Calculated properties

thermal ALD of NiAl on Al/Ni-terminated NiAl(110) from Ni(CH2CHCH2)Cp, then Al(N(CH3)2)3, then H2, doses: 10 Pa for 2 s then 100 Pa for 10 s then 100 Pa for 10 s, with 5 s purges / a mean-field microkinetic model on rev-vdW-DF2 (worse than guessing on published processes) (remark: this model missed its lab check; the model has no sink for the precursor's carbon, so any that stays limits growth; no growth of NiAl, with solid AlN favoured; that may be false, as this functional puts deposition too far uphill; not yet steady) / net growth per cycle of aluminum at a deposition temperature of 100 °C: 0.020 atoms/nm² / net growth per cycle of nickel at a deposition temperature of 100 °C: 0.022 atoms/nm²
thermal ALD of Al3Ti on Al-terminated Al3Ti(110) from Ti(CH3CH(CH3)O)4, then Al(N(CH3)2)3, then H2, doses: 10 Pa for 2 s then 100 Pa for 10 s then 100 Pa for 10 s, with 5 s purges / a mean-field microkinetic model on rev-vdW-DF2 (worse than guessing on published processes) (remark: this model missed its lab check; the model has no sink for the precursor's carbon, so any that stays limits growth; saturation is unsure, as dense layers rebuild the surface; no growth of Al3Ti, with solid TiC favoured; that may be false, as this functional puts deposition too far uphill; not yet steady) / net growth per cycle of aluminum at a deposition temperature of 100 °C: 0.00 atoms/nm² / net growth per cycle of titanium at a deposition temperature of 100 °C: 0.010 atoms/nm²
thermal ALD of CuAl2 on Al-terminated θ-CuAl2(001) from Cu(hfac)2, then AlH3(N(CH3)3), doses: 10 Pa for 2 s then 100 Pa for 10 s, with 5 s purges, hfac: hexafluoroacetylacetonate / a mean-field microkinetic model on RPBE//rev-vdW-DF2 (worse than guessing on published processes) (remark: this model missed its lab check; the precursor already loosens a ligand as it lands; the model has no sink for the precursor's carbon, so any that stays limits growth; saturation is unsure, as dense layers rebuild the surface; the cycles deposit an excess of the co-reactant's metal, with solid C favoured; the co-reactant alone keeps depositing its own metal) / net growth per cycle of aluminum at a deposition temperature of 100 °C: 16000 atoms/nm² / net growth per cycle of copper at a deposition temperature of 100 °C: 0.00 atoms/nm²